Computed values

compound & symmetry & functional & result \\
\hline
Al2 Ba3 Ni7 & R$\bar{3}$m & DFT-r2SCAN & first-neighbor distance r(Ni–Ni) 2.36 Å; distance between the nearest nickel and aluminum atoms 2.40 Å; distance between the nearest barium and nickel atoms 3.14 Å; first-neighbor distance r(Ba–Ba) 3.36 Å \\
ScSn & Pnma & DFT-r2SCAN & distance between the nearest scandium and tin atoms 2.91 Å \\